DFT results

Calculations on ordered FeGa₀.₅Al₀.₅ (P4/mmm) with DFT-PBEsol yield an electronic DOS in a window of about ±0.4 eV centered on the Fermi energy of 1.077 states/eV per atom, a degree of spin polarisation around EF of -56.35 % and a largest local magnetic moment (spin contribution) of 0.698 Bohr magnetons.
With r2SCAN+SOC, we obtain for a neutral C vacancy (site 1 of 6) in GeSi3C3Sn (P1) (32-atom cell) an electronic DOS in a window of about ±0.4 eV centered on the Fermi energy of 0.144 states/eV per atom.
With DFT-HSE06, we obtain for neutral nitrogen in an interstitial position in Ti₂Ni (I4/mcm) (24-atom supercell) an electronic DOS in a window of about ±0.4 eV centered on the Fermi energy of 0.840 states/eV per atom.
Calculations on a gallium substitutional on germanium (site 1 of 8) in TaNb₂MoGe₈ (Pm) (substitution level 1/16) with DFT-HSE06 yield an electronic DOS in a window of about ±0.4 eV centered on the Fermi energy of 0.395 states/eV per atom.
With DFT-PBEsol, we obtain for Fe substituting for Co in Ru6CoCuAl8 (P4/mmm) (1 in 4) an electronic DOS in a window of about ±0.4 eV centered on the Fermi energy of 0.611 states/eV per atom, a degree of spin polarisation around EF of -8.13 % and a largest local magnetic moment (spin contribution) of 2.144 Bohr magnetons.
Calculations on a lithium substitutional on magnesium in MgPtAgGa (F-43m) (substitution level 1/8) with DFT-HSE06 yield an electronic DOS in a window of about ±0.4 eV centered on the Fermi energy of 0.273 states/eV per atom.
Calculations on NpPd₅Al₂ (Fmmm) with DFT-r2SCAN (remark: doubtful: the cell isn't fully relaxed) yield an electronic DOS in a window of about ±0.4 eV centered on the Fermi energy of 0.451 states/eV per atom and a largest local magnetic moment (spin contribution) of 3.703 Bohr magnetons.
With optB88-vdW, we obtain for a tin substitutional on indium (11-fold site) in PdIn₂ (C2/m) (substitution level 1/24) an electronic DOS in a window of about ±0.4 eV centered on the Fermi energy of 0.378 states/eV per atom.
With DFT (LDA), we obtain for Mg₂Ga (R32) (remark: doubtful) an electronic DOS in a window of about ±0.4 eV centered on the Fermi energy of 0.329 states/eV per atom.
Calculations on a zinc substitutional on cobalt in NbRhCo₄ (F-43m) (substitution level 1/16) with DFT-HSE06 (remark: doubtful: the cells may be in different spin or electronic states, so their differences needn't come from the stated change) yield an electronic DOS in a window of about ±0.4 eV centered on the Fermi energy of 0.326 states/eV per atom, a degree of spin polarisation around EF of -35.31 %, a net magnetic moment of the simulation cell (spin only) of 28.96 Bohr magnetons and a largest local magnetic moment (spin contribution) of 2.139 Bohr magnetons.
Calculations on Sc₄MnCrCo₆ (C2/m) with BEEF-vdW yield an electronic DOS in a window of about ±0.4 eV centered on the Fermi energy of 0.643 states/eV per atom, a degree of spin polarisation around EF of 46.68 % and a largest local magnetic moment (spin contribution) of 3.127 Bohr magnetons.
With r2SCAN+rVV10, we obtain for a chlorine substitutional on selenium (site 2 of 2) in Pt₃Se₄ (R-3m) (substitution level 1/16) an electronic DOS in a window of about ±0.4 eV centered on the Fermi energy of 0.308 states/eV per atom.